| Compound | Symmetry | Functional | Result |
|---|---|---|---|
| NbNi2 | P6/mmm | MACE-MPA-0 (machine-learned potential) | lowest optical-branch frequency at the BZ center (negative for an imaginary mode) 103.1 1/cm |
| AlSbO4 | P2/c | PBEsol | lowest optical-branch frequency at the BZ center (negative for an imaginary mode) 172.5 1/cm; ε∞ (isotropic average) 4.188; isotropically averaged refractive index n(λ → ∞) 2.046 |
| monoclinic NiSnSeS2 | #12 | r2SCAN+rVV10 | lowest optical-branch frequency at the BZ center (negative for an imaginary mode) 29.73 1/cm |
| MnAl | Cmcm | HSE06 | lowest optical-branch frequency at the BZ center (negative for an imaginary mode) 90.82 1/cm |